According to r²SCAN ΔSCF, the Hf-vacancy pair (Hf(Al)–Va(Al)) in wurtzite AlN in P63mc (charge -2, atom: N with 2 Al at 1.80 Å and 1 Hf at 1.93 Å, 1.9 Å from the defect) (remark: such values missed their lab check) has a core-level N 1s binding-energy shift (relative to the perfect crystal) of -2.09 eV, an initial-state part of the N 1s shift (relative to the perfect crystal) of -1.81 eV and a final-state (screening) part of the N 1s shift (relative to the perfect crystal) of -0.28 eV.

According to r²SCAN+rVV10//rev-vdW-DF2, the reaction Ni(CH2CHCH2)(Cp)* + H* → Ni(Cp)* + CH3CHCH2* on Al-terminated Ni2Al3(10-11) (remark: the same calculation in rev-vdW-DF2 missed its lab check; only an estimate, as no saddle converged) has an activation barrier from the separately adsorbed reactants of 1.15 eV.

At the HSE06 + a hydrogenic model with r²SCAN's band mass level, Al in an interstitial position (Al(i)) in zinc-blende CdTe (remark: a lower state may be missing; spin-orbit coupling matters here, and is left out; the guest may have taken a host atom's site; this method missed its lab check) shows a transition level above valence band (+1/0) of 1.56 eV and a transition level below conduction band (+1/0) of 0.01 eV.

At the HSE06 level, Si substituting for C close to the interface between SiO2 and 4H-SiC(11-20) (0.5 Å into the 4H-SiC from interface 1, at a site bonded to 4 Si) (remark: one site in one model; a metastable level; includes a wider rearrangement of the stack; involves a charge that breaks a bond of the interface's own; this method missed its lab check) shows a vertical level above valence band of 4H-SiC (charge -1 to -2) of 3.39 eV, a relaxation energy after the vertical transition (charge -1 to -2) of 0.55 eV, a vertical level above valence band of 4H-SiC (charge -2 to -1) of 2.18 eV, a relaxation energy after the vertical transition (charge -2 to -1) of 0.65 eV and a mass-weighted displacement ΔQ between the charge states (-1/-2) of 2.0 amu^½ Å.

According to DD-PBE0 on HSE06 geometries, Mn at the Sn position (Mn(Sn)) in cassiterite (SnO2) (charge +1, spin 2, about C2v symmetry, nucleus: Sn with 6 O at 2.05 to 2.11 Å, 3.7 Å from the atom with the most spin, mean of 4 alike) (remark: the isotropic part lacks core polarization) has an isotropic ¹¹⁹Sn hyperfine coupling a of -12.9 MHz and an axial ¹¹⁹Sn hyperfine coupling b (A∥ = a + 2b) of -0.63 MHz.

At the DD-RSH-CAM level, Be at the Ge position (Be(Ge)) in alpha-quartz GeO2 (remark: the host's gap may be too wide) shows a transition level above valence band (0/-1) of 4.03 eV, a transition level below conduction band (0/-1) of 4.35 eV, a transition level above valence band (-1/-2) of 5.25 eV and a transition level below conduction band (-1/-2) of 3.12 eV.

At the rev-vdW-DF2//r²SCAN+rVV10 level, the etch step PF3(g) → F (on 2 Mg) + PF2 (on 2 Mg and 1 O), with the surface's Mg-O parted (PF3 breaking its P-F bond) on bare MgO(100) slab (1.41 nm² cell) (remark: not checked against measurements; the path starts from an adduct; the saddle covers only a later part of the step; the saddle may be that of another motion) shows an activation barrier (from the start of the path) of 1.02 eV and a transition-state energy (relative to the separated reactants) of -0.18 eV.

At the PBEsol level, the band of the rock of CH2 bonded to C and Ir (mixed with the rock of CH3 bonded to C; one mode per cell) at the reacting site after the step ZnEt2 → ZnEt* + Et* on bare Ir(111) (1.0 nm² cell) (remark: such values missed their lab check in r2SCAN+rVV10; the product may have lower forms) shows a harmonic wavenumber of 631 cm-1.

At the HSE06 level, interstitial H near the interface of Al2O3 on Ge(001) (2.2 Å into the Ge from interface 2, the lower (001) face of Ge against Al2O3, bonded to 1 O at charge +1, bonded to 1 Ge at charge -1) (remark: one site in one model) shows a net spin moment (charge state -1) of 0.00 μB, a length of the H atom's shortest bond, to Ge (charge state -1) of 1.591 Å and an intrinsic atomic orbital (IAO) charge of the H atom (charge state -1) of -0.09 e.

At the HSE06 + one-dimensional multiphonon theory level, a native In interstitial (In(i)) in zinc-blende InP (net spin 1 μB at charge +2 and 0 μB at charge +1) (remark: other routes probably dominate; such values missed their lab check badly, and real capture can be far faster) shows a direct multiphonon capture cross-section at 450 K (hole capture at charge +1) of 9.8e-23 cm², a direct multiphonon capture coefficient at 300 K (hole capture at charge +1) of 6.2e-17 cm³/s and an activation energy of the capture cross-section near 300 K (hole capture at charge +1) of 0.20 eV.

According to LAK ΔSCF on r²SCAN geometries, an In atom (neighbours O at 2.00, 2.03, 2.04 and 2.16 Å; nearest metal Ga at 3.07 Å; 2.23 Å from the defect) at an O vacancy (charge +2; the missing O was bonded to 4 In; nearest metals In at 2.2 Å, In at 2.5 Å, In at 2.6 Å, In at 2.7 Å and In at 3.1 Å) in a-InGaZnO (In:Ga:Zn = 3:1:1) (remark: not checked against measurements; a learned potential made the glass; without the cell's charged background, about 0.2 eV higher per unit of positive charge) has a core-level In 3d binding-energy shift (relative to its element's mean in the defect-free film) of 0.64 eV.

According to r²SCAN+rVV10, SiH2I2 adsorbed on α-cristobalite SiO2(101) with 4.9 F per nm² (coverage 0.61 per nm², intact) has a shortest nonbonded distance from adsorbate I to surface Si of 3.98 Å, a largest change in I-Si bond length on adsorption of 0.011 Å and a largest change in Si-H bond length on adsorption of -0.001 Å.

At the r²SCAN+rVV10 level, the reaction F* + H* → HF(g) (recombinative desorption) at two neighbouring top atoms (Si-F and Si-H) on otherwise H-covered Si(111) (1.15 nm² cell) (remark: not checked against measurements) shows a reaction energy (to the separated products) of 3.34 eV.

At the r²SCAN+rVV10//rev-vdW-DF2 level, the reaction CH3CO* → CH3C* + O* on Al/Cu-terminated η2-CuAl(001) (axes b < c < a) (remark: the same calculation in rev-vdW-DF2 missed its lab check) shows an activation barrier from the adsorbed reactant of 0.87 eV.

At the HSE06-D3(BJ)//r²SCAN+rVV10 level, the reaction Ni* + F* + HNMe2(g) → Ni(NMe2)* + HF(g) at a top Ni atom (originally bonded to 5 F) on NiF2(110) slab (1.20 nm² cell) (remark: not checked against measurements) shows a reaction energy of the ligand's uptake of 1.48 eV.

At the r²SCAN ΔSCF on r²SCAN+rVV10 geometries level, a Si atom (in C4H13N2Si; bonded to H and 2 N, and to O of the surface) of the adsorbed product of the step O-H* + SiH(NMe2)3 → O-SiH(NMe2)2* + HNMe2 on chlorinated α-Al2O3(0001) (5.1 terminal Cl/nm², 5.1 bridging OH/nm²) (coverage 0.73 per nm²) (remark: not checked against measurements; the product may have lower forms) shows a core-level Si 2p3/2 binding-energy shift (relative to Si bonded to H and 3 N in gaseous SiH(NMe2)3) of 2.54 eV, an initial-state part of the Si 2p3/2 shift (relative to Si bonded to H and 3 N in gaseous SiH(NMe2)3) of 3.45 eV and a final-state (screening) part of the Si 2p3/2 shift (relative to Si bonded to H and 3 N in gaseous SiH(NMe2)3) of -0.91 eV.